We ran RPBE on r2SCAN+rVV10 geometries on a metal-ferroelectric-metal stack of (111)-oriented Pca2_1 HfO2 and Pt(111) electrodes at zero bias (6 cation planes thick, fcc Pt strained to fit the film, abrupt single-domain model, polarization counted from cubic fluorite) (remark: the same calculation in HSE06 missed its lab check; an electrode reconstructed) and found that its Schottky barrier for electrons Φ_Bn (P away from the contact) is 2.49 eV, its electron Schottky barrier height with polarization pointing toward the interface is 2.60 eV, its hole Schottky barrier height with polarization pointing away from the interface is 2.06 eV and its hole SBH at the interface on the head side of the polarization vector is 1.96 eV.
We ran RPBE on r2SCAN+rVV10 geometries on tetragonal (P4mm) BaTiO3(001) sandwiched between SrO-terminated SrRuO3(001) electrodes under short-circuit conditions (25 cation planes thick, ending in TiO2, cubic perovskite SrRuO3 strained to fit the film, abrupt single-domain model) (remark: the same calculation in HSE06 missed its lab check; a band edge is near the Fermi level in r2SCAN+rVV10, so carriers may spill into the film) and found that its Schottky barrier for electrons Φ_Bn (P away from the contact) is 0.95 eV, its electron Schottky barrier height with polarization pointing toward the interface is 0.11 eV, its hole Schottky barrier height with polarization pointing away from the interface is 0.95 eV and its hole SBH at the interface on the head side of the polarization vector is 1.78 eV.
When (001)-oriented polar orthorhombic Hf0.5Zr0.5O2 (space group Pca2_1) between short-circuited (110)-oriented tungsten electrodes (8 cation planes thick, ordered alloy, bcc W strained to fit the film, abrupt single-domain model, polarization counted from cubic fluorite, with 1/6 O added for each outermost cation at its top interface, polarized away from the top interface) is calculated with HSE06 band edges on the r2SCAN+rVV10 line-up (remark: this method missed its lab check), the Schottky barrier for electrons Φ_Bn (P away from the contact) is 2.04 eV, the electron Schottky barrier height with polarization pointing toward the interface is 2.31 eV, the hole Schottky barrier height with polarization pointing away from the interface is 3.73 eV and the hole SBH at the interface on the head side of the polarization vector is 3.45 eV.
When a shorted capacitor of wurtzite AlN (0001) between TiN(110) electrodes (8 cation planes thick, rock-salt TiN strained to fit the film, abrupt single-domain model) is calculated with TASK on r2SCAN+rVV10 geometries (remark: the same calculation in HSE06 missed its lab check; the electrode is strained by up to 6.0%), the Schottky barrier for electrons Φ_Bn (P away from the contact) is 4.39 eV, the electron Schottky barrier height with polarization pointing toward the interface is 2.83 eV, the hole Schottky barrier height with polarization pointing away from the interface is 1.58 eV and the hole SBH at the interface on the head side of the polarization vector is 3.14 eV.
When a shorted capacitor of tetragonal (P4mm) BaTiO3 (001) between Ir-ended IrAl(001) electrodes (16 cation planes thick, ending in TiO2 below and BaO above, CsCl-type IrAl strained to fit the film, abrupt single-domain model, polarized away from the top interface) is calculated with HSE06 band edges on the r2SCAN+rVV10 line-up (remark: this method missed its lab check; the electrode is strained by up to 6.2%; carriers spilled into the film in r2SCAN+rVV10, so barriers and fields reflect a pinned band edge, not the interface), the Schottky barrier for electrons Φ_Bn (P away from the contact) is 0.18 eV, the electron Schottky barrier height with polarization pointing toward the interface is 0.28 eV, the hole Schottky barrier height with polarization pointing away from the interface is 3.16 eV and the hole SBH at the interface on the head side of the polarization vector is 3.05 eV.
When (001)-oriented polar orthorhombic ZrO2 (space group Pca2_1) between short-circuited (111)-oriented iridium electrodes (8 cation planes thick, fcc Ir strained to fit the film, abrupt single-domain model, polarization counted from cubic fluorite) is calculated with LDA on r2SCAN+rVV10 geometries (remark: the same calculation in HSE06 missed its lab check; the electrode is strained by up to 6.2%), the Schottky barrier for electrons Φ_Bn (P away from the contact) is 2.21 eV, the electron Schottky barrier height with polarization pointing toward the interface is 1.94 eV, the hole Schottky barrier height with polarization pointing away from the interface is 1.60 eV and the hole SBH at the interface on the head side of the polarization vector is 1.88 eV.
When a wurtzite Al0.67Sc0.33N(0001) film sandwiched between two Al(111) electrodes under short-circuit boundary conditions (8 cation planes thick, ordered alloy with zigzag chains of the rarer cation, fcc Al strained to fit the film, abrupt single-domain model, with 1/3 N added for each outermost cation at its top interface, polarized toward the top interface) is calculated with HSE06 band edges on the r2SCAN+rVV10 line-up (remark: this method missed its lab check; an electrode reconstructed), the Schottky barrier for electrons Φ_Bn (P away from the contact) is 1.19 eV, the electron Schottky barrier height with polarization pointing toward the interface is 1.20 eV, the hole Schottky barrier height with polarization pointing away from the interface is 3.03 eV and the hole SBH at the interface on the head side of the polarization vector is 3.02 eV.
When an orthorhombic (Pca2_1) HfO2(001) ferroelectric capacitor with B-terminated TiB2(0001) electrodes at zero bias (8 cation planes thick, AlB2-type TiB2 strained to fit the film, abrupt single-domain model, polarization counted from cubic fluorite) is calculated with LDA on r2SCAN+rVV10 geometries (remark: the same calculation in HSE06 missed its lab check), the Schottky barrier for electrons Φ_Bn (P away from the contact) is 2.10 eV, the electron Schottky barrier height with polarization pointing toward the interface is 2.55 eV, the hole Schottky barrier height with polarization pointing away from the interface is 2.30 eV and the hole SBH at the interface on the head side of the polarization vector is 1.85 eV.
We ran spin-polarized r2SCAN+rVV10 on geometries relaxed without spin on tetragonal (P4mm) PbTiO3(001) sandwiched between RuO2-terminated SrRuO3(001) electrodes under short-circuit conditions (17 cation planes thick, ending in PbO, at -3% biaxial strain, cubic perovskite SrRuO3 strained to fit the film, abrupt single-domain model) (remark: the same calculation in HSE06 missed its lab check; sensitive to spin; carriers spilled into the film in r2SCAN+rVV10, so barriers and fields reflect a pinned band edge, not the interface) and found that its Schottky barrier for electrons Φ_Bn (P away from the contact) is 1.59 eV, its electron Schottky barrier height with polarization pointing toward the interface is -0.25 eV, its hole Schottky barrier height with polarization pointing away from the interface is 0.48 eV and its hole SBH at the interface on the head side of the polarization vector is 2.31 eV.
When an orthorhombic (Pca2_1) Hf0.5Zr0.5O2(001) ferroelectric capacitor with N-terminated NbN(111) electrodes at zero bias (8 cation planes thick, ordered alloy, rock-salt NbN strained to fit the film, abrupt single-domain model, polarization counted from cubic fluorite) is calculated with HSE06 band edges on the r2SCAN+rVV10 line-up (remark: this method missed its lab check; an electrode reconstructed), the Schottky barrier for electrons Φ_Bn (P away from the contact) is 2.48 eV, the electron Schottky barrier height with polarization pointing toward the interface is 3.90 eV, the hole Schottky barrier height with polarization pointing away from the interface is 3.37 eV and the hole SBH at the interface on the head side of the polarization vector is 1.95 eV.
We ran RPBE on r2SCAN+rVV10 geometries on a wurtzite AlN(0001) film sandwiched between two Ir(110) electrodes under short-circuit boundary conditions (8 cation planes thick, fcc Ir strained to fit the film, abrupt single-domain model) (remark: the same calculation in HSE06 missed its lab check) and found that its Schottky barrier for electrons Φ_Bn (P away from the contact) is 2.89 eV, its electron Schottky barrier height with polarization pointing toward the interface is 2.41 eV, its hole Schottky barrier height with polarization pointing away from the interface is 1.43 eV and its hole SBH at the interface on the head side of the polarization vector is 1.91 eV.
We ran TASK on r2SCAN+rVV10 geometries on a shorted capacitor of tetragonal (P4mm) PbTiO3 (001) between Pt(001) electrodes (17 cation planes thick, ending in TiO2, at -1% biaxial strain, fcc Pt strained to fit the film, abrupt single-domain model) (remark: the same calculation in HSE06 missed its lab check) and found that its Schottky barrier for electrons Φ_Bn (P away from the contact) is 1.27 eV, its electron Schottky barrier height with polarization pointing toward the interface is 1.17 eV, its hole Schottky barrier height with polarization pointing away from the interface is 1.30 eV and its hole SBH at the interface on the head side of the polarization vector is 1.40 eV.
When (111)-oriented polar orthorhombic Hf0.5Zr0.5O2 (space group Pca2_1) between short-circuited (0001)-oriented ruthenium electrodes (6 cation planes thick, ordered alloy, at -1% biaxial strain, hcp Ru strained to fit the film, abrupt single-domain model, polarization counted from cubic fluorite) is calculated with TASK on r2SCAN+rVV10 geometries (remark: the same calculation in HSE06 missed its lab check), the Schottky barrier for electrons Φ_Bn (P away from the contact) is 2.17 eV, the electron Schottky barrier height with polarization pointing toward the interface is 2.42 eV, the hole Schottky barrier height with polarization pointing away from the interface is 3.18 eV and the hole SBH at the interface on the head side of the polarization vector is 2.93 eV.
When an orthorhombic (Pca2_1) HfO2(001) ferroelectric capacitor with C-terminated TaC(111) electrodes at zero bias (8 cation planes thick, rock-salt TaC strained to fit the film, single domain, polarization counted from cubic fluorite) is calculated with RPBE on r2SCAN+rVV10 geometries (remark: the same calculation in HSE06 missed its lab check; an electrode reconstructed; an interface reacted), the Schottky barrier for electrons Φ_Bn (P away from the contact) is 2.53 eV, the electron Schottky barrier height with polarization pointing toward the interface is 2.97 eV, the hole Schottky barrier height with polarization pointing away from the interface is 2.16 eV and the hole SBH at the interface on the head side of the polarization vector is 1.73 eV.
When (001)-oriented polar orthorhombic Hf0.5Zr0.5O2 (space group Pca2_1) between short-circuited (110)-oriented platinum electrodes (8 cation planes thick, ordered alloy, fcc Pt strained to fit the film, abrupt single-domain model, polarization counted from cubic fluorite) is calculated with HSE06 band edges on the r2SCAN+rVV10 line-up (remark: this method missed its lab check; the electrode is strained by up to 5.7%; an electrode reconstructed), the Schottky barrier for electrons Φ_Bn (P away from the contact) is 3.03 eV, the electron Schottky barrier height with polarization pointing toward the interface is 3.51 eV, the hole Schottky barrier height with polarization pointing away from the interface is 2.74 eV and the hole SBH at the interface on the head side of the polarization vector is 2.26 eV.
We ran RPBE on r2SCAN+rVV10 geometries on a shorted capacitor of tetragonal (P4mm) PbTiO3 (001) between V(001) electrodes (17 cation planes thick, ending in TiO2, bcc V strained to fit the film, abrupt single-domain model) (remark: the same calculation in HSE06 missed its lab check; the electrode is strained by up to 7.9%; sensitive to the k-mesh; carriers spilled into the film in r2SCAN+rVV10, so barriers and fields reflect a pinned band edge, not the interface) and found that its Schottky barrier for electrons Φ_Bn (P away from the contact) is -0.01 eV, its electron Schottky barrier height with polarization pointing toward the interface is -0.31 eV, its hole Schottky barrier height with polarization pointing away from the interface is 1.74 eV and its hole SBH at the interface on the head side of the polarization vector is 2.04 eV.
We ran PBEsol on r2SCAN+rVV10 geometries on FE HfO2(001) (Pca2_1) between Co-terminated CoSi2(001) plates with no voltage across them (8 cation planes thick, fluorite-type CoSi2 strained to fit the film, abrupt single-domain model, polarization counted from cubic fluorite) (remark: the same calculation in HSE06 missed its lab check; the electrode is strained by up to 5.6%) and found that its Schottky barrier for electrons Φ_Bn (P away from the contact) is 1.70 eV, its electron Schottky barrier height with polarization pointing toward the interface is 2.82 eV, its hole Schottky barrier height with polarization pointing away from the interface is 2.75 eV and its hole SBH at the interface on the head side of the polarization vector is 1.64 eV.
We ran r2SCAN+rVV10 on a wurtzite-type Al0.67Sc0.33N(0001) layer contacted on both sides by grounded TiN(001) electrodes (8 cation planes thick, ordered alloy with zigzag chains of the rarer cation, rock-salt TiN strained to fit the film, abrupt single-domain model) (remark: the same calculation in HSE06 missed its lab check; the electrode is strained by up to 5.6%; a band edge is near the Fermi level in r2SCAN+rVV10, so carriers may spill into the film) and found that its Schottky barrier for electrons Φ_Bn (P away from the contact) is 1.13 eV, its electron Schottky barrier height with polarization pointing toward the interface is 0.08 eV, its hole Schottky barrier height with polarization pointing away from the interface is 1.87 eV and its hole SBH at the interface on the head side of the polarization vector is 2.92 eV.
We ran RPBE on r2SCAN+rVV10 geometries on a wurtzite Al0.67Sc0.33N(0001) film sandwiched between two Pt(111) electrodes under short-circuit boundary conditions (8 cation planes thick, ordered alloy with zigzag chains of the rarer cation, fcc Pt strained to fit the film, abrupt single-domain model, with 1/3 N added for each outermost cation at its top interface, polarized toward the top interface) (remark: the same calculation in HSE06 missed its lab check) and found that its Schottky barrier for electrons Φ_Bn (P away from the contact) is 1.61 eV, its electron Schottky barrier height with polarization pointing toward the interface is 1.94 eV, its hole Schottky barrier height with polarization pointing away from the interface is 1.36 eV and its hole SBH at the interface on the head side of the polarization vector is 1.02 eV.
We ran r2SCAN+rVV10 on (0001)-oriented wurtzite ZnO between short-circuited silicon-terminated NiSi2(111) electrodes (8 cation planes thick, fluorite-type NiSi2 strained to fit the film, abrupt single-domain model) (remark: the same calculation in HSE06 missed its lab check; carriers spilled into the film in r2SCAN+rVV10, so barriers and fields reflect a pinned band edge, not the interface) and found that its Schottky barrier for electrons Φ_Bn (P away from the contact) is -0.74 eV, its electron Schottky barrier height with polarization pointing toward the interface is -0.02 eV, its hole Schottky barrier height with polarization pointing away from the interface is 1.93 eV and its hole SBH at the interface on the head side of the polarization vector is 1.20 eV.
We ran PBEsol on r2SCAN+rVV10 geometries on a tetragonal P4mm PbTiO3(001) ferroelectric capacitor with Al(001) electrodes under short-circuit boundary conditions (17 cation planes thick, ending in PbO, fcc Al strained to fit the film, abrupt single-domain model) (remark: the same calculation in HSE06 missed its lab check; sensitive to the k-mesh; a band edge is near the Fermi level in r2SCAN+rVV10, so carriers may spill into the film) and found that its Schottky barrier for electrons Φ_Bn (P away from the contact) is 0.40 eV, its electron Schottky barrier height with polarization pointing toward the interface is 0.04 eV, its hole Schottky barrier height with polarization pointing away from the interface is 1.29 eV and its hole SBH at the interface on the head side of the polarization vector is 1.65 eV.
When a tetragonal P4mm PbZr0.5Ti0.5O3(001) ferroelectric capacitor with Ag(001) electrodes under short-circuit boundary conditions (17 cation planes thick, ending in (Zr,Ti)O2, ordered alloy, fcc Ag strained to fit the film, abrupt single-domain model) is calculated with LDA on r2SCAN+rVV10 geometries (remark: the same calculation in HSE06 missed its lab check; sensitive to the k-mesh; a band edge is near the Fermi level in r2SCAN+rVV10, so carriers may spill into the film), the Schottky barrier for electrons Φ_Bn (P away from the contact) is 1.58 eV, the electron Schottky barrier height with polarization pointing toward the interface is 0.07 eV, the hole Schottky barrier height with polarization pointing away from the interface is 0.78 eV and the hole SBH at the interface on the head side of the polarization vector is 2.28 eV.
We ran spin-polarized r2SCAN+rVV10 on geometries relaxed without spin on a tetragonal P4mm BaTiO3(001) ferroelectric capacitor with Pd(001) electrodes under short-circuit boundary conditions (17 cation planes thick, ending in TiO2, fcc Pd strained to fit the film, abrupt single-domain model) (remark: the same calculation in HSE06 missed its lab check; carriers spilled into the film in r2SCAN+rVV10, so barriers and fields reflect a pinned band edge, not the interface) and found that its Schottky barrier for electrons Φ_Bn (P away from the contact) is 0.39 eV, its electron Schottky barrier height with polarization pointing toward the interface is -0.26 eV, its hole Schottky barrier height with polarization pointing away from the interface is 1.82 eV and its hole SBH at the interface on the head side of the polarization vector is 2.47 eV.
When (001)-oriented polar orthorhombic Hf0.5Zr0.5O2 (space group Pca2_1) between short-circuited (111)-oriented molybdenum electrodes (8 cation planes thick, ordered alloy, bcc Mo strained to fit the film, abrupt single-domain model, polarization counted from cubic fluorite) is calculated with PBEsol with a finer k-mesh on r2SCAN+rVV10 geometries (remark: the same calculation in HSE06 missed its lab check; the electrode is strained by up to 6.3%; an electrode reconstructed), the Schottky barrier for electrons Φ_Bn (P away from the contact) is 1.19 eV, the electron Schottky barrier height with polarization pointing toward the interface is 1.89 eV, the hole Schottky barrier height with polarization pointing away from the interface is 2.87 eV and the hole SBH at the interface on the head side of the polarization vector is 2.17 eV.
When an orthorhombic (Pca2_1) ZrO2(001) ferroelectric capacitor with Ta-terminated TaN(111) electrodes at zero bias (8 cation planes thick, rock-salt TaN strained to fit the film, abrupt single-domain model, polarization counted from cubic fluorite) is calculated with RPBE on r2SCAN+rVV10 geometries (remark: the same calculation in HSE06 missed its lab check; an electrode reconstructed), the Schottky barrier for electrons Φ_Bn (P away from the contact) is 0.76 eV, the electron Schottky barrier height with polarization pointing toward the interface is 1.30 eV, the hole Schottky barrier height with polarization pointing away from the interface is 3.20 eV and the hole SBH at the interface on the head side of the polarization vector is 2.66 eV.
When an orthorhombic (Pca2_1) Hf0.5Zr0.5O2(001) ferroelectric capacitor with Ti-terminated TiN(111) electrodes at zero bias (8 cation planes thick, ordered alloy, at +2% biaxial strain, rock-salt TiN strained to fit the film, abrupt single-domain model, polarization counted from cubic fluorite) is calculated with TASK on r2SCAN+rVV10 geometries (remark: the same calculation in HSE06 missed its lab check; a band edge is near the Fermi level in r2SCAN+rVV10, so carriers may spill into the film), the Schottky barrier for electrons Φ_Bn (P away from the contact) is 0.93 eV, the electron Schottky barrier height with polarization pointing toward the interface is 0.16 eV, the hole Schottky barrier height with polarization pointing away from the interface is 4.40 eV and the hole SBH at the interface on the head side of the polarization vector is 5.17 eV.
We ran LDA on r2SCAN+rVV10 geometries on a shorted capacitor of wurtzite AlN (0001) between VN(110) electrodes (8 cation planes thick, rock-salt VN strained to fit the film, abrupt single-domain model) (remark: the same calculation in HSE06 missed its lab check; the electrode is strained by up to 7.3%; an electrode reconstructed) and found that its Schottky barrier for electrons Φ_Bn (P away from the contact) is 2.66 eV, its electron Schottky barrier height with polarization pointing toward the interface is 2.21 eV, its hole Schottky barrier height with polarization pointing away from the interface is 1.64 eV and its hole SBH at the interface on the head side of the polarization vector is 2.10 eV.
We ran spin-polarized r2SCAN+rVV10 on geometries relaxed without spin on a short-circuited WN(0001)/AlN(0001)/WN(0001) capacitor with a wurtzite film and W-terminated electrodes (8 cation planes thick, NiAs-type WN strained to fit the film, abrupt single-domain model) (remark: the same calculation in HSE06 missed its lab check) and found that its Schottky barrier for electrons Φ_Bn (P away from the contact) is 2.33 eV, its electron Schottky barrier height with polarization pointing toward the interface is 3.08 eV, its hole Schottky barrier height with polarization pointing away from the interface is 2.61 eV and its hole SBH at the interface on the head side of the polarization vector is 1.87 eV.
When a tetragonal P4mm BaTiO3(001) ferroelectric capacitor with Pt(001) electrodes under short-circuit boundary conditions (25 cation planes thick, ending in TiO2, fcc Pt strained to fit the film, abrupt single-domain model) is calculated with spin-polarized r2SCAN+rVV10 on geometries relaxed without spin (remark: the same calculation in HSE06 missed its lab check; carriers spilled into the film in r2SCAN+rVV10, so barriers and fields reflect a pinned band edge, not the interface), the Schottky barrier for electrons Φ_Bn (P away from the contact) is 0.36 eV, the electron Schottky barrier height with polarization pointing toward the interface is -0.24 eV, the hole Schottky barrier height with polarization pointing away from the interface is 1.85 eV and the hole SBH at the interface on the head side of the polarization vector is 2.46 eV.
When a metal-ferroelectric-metal stack of (111)-oriented Pca2_1 ZrO2 and W(111) electrodes at zero bias (6 cation planes thick, bcc W strained to fit the film, abrupt single-domain model, polarization counted from cubic fluorite) is calculated with TASK on r2SCAN+rVV10 geometries (remark: the same calculation in HSE06 missed its lab check; the electrode is strained by up to 7.2%), the Schottky barrier for electrons Φ_Bn (P away from the contact) is 1.09 eV, the electron Schottky barrier height with polarization pointing toward the interface is 1.26 eV, the hole Schottky barrier height with polarization pointing away from the interface is 4.05 eV and the hole SBH at the interface on the head side of the polarization vector is 3.88 eV.